With rev-vdW-DF2, we obtain for HCOO adsorbed on Ir(111) precovered with 1.9 acac per nm² (1.61 nm² cell, acac: acetylacetonate) a net Bader charge on the adsorbate of -0.52 e, a work function change on adsorption of -0.11 eV and a highest harmonic wavenumber of the adsorbate of 2946 cm-1. With rev-vdW-DF2, we obtain for AlH3(N(CH3)3) adsorbed on the (0001) surface of ruthenium precovered with 5.9 Cl per nm² (surface cell area 1.02 nm²) a net Bader charge on the adsorbate of 0.88 e, a work function change on adsorption of -1.59 eV and a highest harmonic wavenumber of the adsorbate of 3055 cm-1.